Simulation summary

ωB97X-D3(BJ) predicts that gaseous RuF3⁺ (triplet, cation of: ruthenium trifluoride) (remark: a ground state's spin is unsure) has a Hirshfeld charge of the ruthenium atom of 1.22 e, a minimum Hirshfeld charge on a single F atom of -0.10 e, a most positive stockholder (Hirshfeld) charge of any F atom of -0.06 e, a Ru Hirshfeld spin population of 1.74, a lowest spin population on an individual fluorine atom from Hirshfeld analysis of -0.01 and a maximum Hirshfeld net spin (α − β) at any one fluorine centre of 0.14.

ωB97X-D3(BJ) gives gaseous RuF2(OH)⁺ (triplet, cation of: difluoro(hydroxo)ruthenium) a Hirshfeld charge of the ruthenium atom of 1.12 e, a Hirshfeld charge on each F atom of -0.10 e, a Hirshfeld charge on the hydroxyl group of 0.09 e, a Ru Hirshfeld spin population of 1.71, a spin population (Hirshfeld) of each fluorine atom of 0.14 and a Hirshfeld spin population on the hydroxo ligand of 0.00.

ωB97X-D3(BJ) predicts that gaseous RuMeF3 (name: trifluoro(methyl)ruthenium) (remark: a ground state's spin is unsure) has a Hirshfeld charge of the ruthenium atom of 0.79 e, a net Hirshfeld charge on the Me ligand of 0.01 e, a minimum Hirshfeld charge on a single F atom of -0.27 e, a most positive stockholder (Hirshfeld) charge of any F atom of -0.25 e, a Ru Hirshfeld spin population of 1.61 and a net Hirshfeld spin population (α − β) on Me of -0.03.

ωB97X-D3(BJ) gives gaseous RuOF4⁺ (doublet, cation of: tetrafluorooxoruthenium) a Hirshfeld charge of the ruthenium atom of 1.27 e, a Hirshfeld charge of the oxygen atom of 0.05 e, a Hirshfeld charge on each F atom of -0.08 e, a Ru Hirshfeld spin population of 0.69, an O Hirshfeld spin population of -0.10 and a spin population (Hirshfeld) of each fluorine atom of 0.10.

ωB97X-D3(BJ) predicts that gaseous Ru(EtCp)⁻ (triplet, anion of: (ethylcyclopentadienyl)ruthenium) (remark: a ground state's spin is unsure) has a Hirshfeld charge of the ruthenium atom of -0.36 e, a Hirshfeld charge of the ethylcyclopentadienyl group of -0.64 e, a Ru Hirshfeld spin population of 1.75 and a Hirshfeld spin population on the ethylcyclopentadienyl ligand of 0.25.

ωB97X-D3(BJ) gives gaseous Ru(allyl)Cl(CO)⁺ (doublet, cation of: (allyl)(carbonyl)chlororuthenium) a Hirshfeld charge of the ruthenium atom of 0.62 e, a Hirshfeld partial charge on the allyl moiety of 0.34 e, a Hirshfeld charge of the chlorine atom of -0.10 e, a net Hirshfeld charge on coordinated CO of 0.14 e, a Ru Hirshfeld spin population of 0.86 and a Hirshfeld spin population on the allyl ligand of 0.02.

ωB97X-D3(BJ) gives gaseous Ru(OAc)2 (name: bis(acetato)ruthenium) a Hirshfeld charge of the ruthenium atom of 0.52 e, a Hirshfeld charge on each acetato ligand of -0.26 e, a Ru Hirshfeld spin population of 1.89 and a Hirshfeld spin population on each acetato ligand of 0.06.

ωB97X-D3(BJ) gives gaseous Ru(OMe)3 (name: trimethoxoruthenium) a Hirshfeld charge of the ruthenium atom of 0.57 e, a charge on each OCH3 ligand (Hirshfeld) of -0.19 e, a Ru Hirshfeld spin population of 0.90 and a Hirshfeld spin population on each methoxy ligand of 0.03.

ωB97X-D3(BJ) predicts that gaseous RuO3⁻ (doublet, anion of: ruthenium trioxide) has a Hirshfeld charge of the ruthenium atom of 0.43 e, a minimum Hirshfeld charge on a single O atom of -0.49 e, a most positive stockholder (Hirshfeld) charge of any O atom of -0.45 e, a Ru Hirshfeld spin population of 0.50, a lowest spin population on an individual oxygen atom from Hirshfeld analysis of -0.12 and a maximum Hirshfeld net spin (α − β) at any one oxygen centre of 0.32.

ωB97X-D3(BJ) gives gaseous RuHF (name: fluorohydridoruthenium) (remark: a ground state's spin is unsure) a Hirshfeld charge of the ruthenium atom of 0.53 e, a Hirshfeld charge of the hydrogen atom of -0.18 e, a Hirshfeld charge of the fluorine atom of -0.35 e, a Ru Hirshfeld spin population of 3.71, a H Hirshfeld spin population of 0.07 and a F Hirshfeld spin population of 0.22.

ωB97X-D3(BJ) predicts that gaseous RuCl2(NH2) (name: amidodichlororuthenium) has a Hirshfeld charge of the ruthenium atom of 0.47 e, a Hirshfeld charge on each Cl atom of -0.25 e, a Hirshfeld group charge q(NH2) of the amido ligand of 0.02 e, a Ru Hirshfeld spin population of 0.98, a spin population (Hirshfeld) of each chlorine atom of 0.01 and a spin population of the amido fragment from Hirshfeld analysis of -0.01.

ωB97X-D3(BJ) gives gaseous RuFCl3 (name: trichlorofluororuthenium) (remark: a ground state's spin is unsure) a Hirshfeld charge of the ruthenium atom of 0.61 e, a Hirshfeld charge of the fluorine atom of -0.22 e and a Hirshfeld charge on each Cl atom of -0.13 e.

ωB97X-D3(BJ) gives gaseous Ru(PhEt)⁻ (quartet, anion of: (ethylbenzene)ruthenium) a Hirshfeld charge of the ruthenium atom of -0.37 e, a Hirshfeld charge on the ethylbenzene ligand of -0.63 e, a Ru Hirshfeld spin population of 2.77 and a Hirshfeld spin population on the ethylbenzene ligand of 0.22.

ωB97X-D3(BJ) gives gaseous RuI(CO)3⁺ (singlet, cation of: tricarbonyliodoruthenium) a Hirshfeld charge of the ruthenium atom of 0.48 e, a Hirshfeld charge of the iodine atom of 0.06 e and a net Hirshfeld charge of each carbonyl (CO) ligand of 0.15 e.

ωB97X-D3(BJ) gives gaseous RuOF3 (name: trifluorooxoruthenium) a Hirshfeld charge of the ruthenium atom of 0.94 e, a Hirshfeld charge of the oxygen atom of -0.21 e, a minimum Hirshfeld charge on a single F atom of -0.25 e, a most positive stockholder (Hirshfeld) charge of any F atom of -0.24 e, a Ru Hirshfeld spin population of 0.68 and an O Hirshfeld spin population of 0.18.

ωB97X-D3(BJ) gives gaseous Ru(CO)3⁻ (doublet, anion of: tricarbonylruthenium) a Hirshfeld charge of the ruthenium atom of -0.01 e, a min. signed Hirshfeld charge on one CO ligand of -0.35 e, a highest sum of the C and O Hirshfeld charges within one carbonyl ligand of -0.29 e, a Ru Hirshfeld spin population of 0.59, a lowest net spin Nα − Nβ on one CO ligand (Hirshfeld partitioning) of 0.09 and a max. Hirshfeld spin population per carbonyl ligand of 0.16.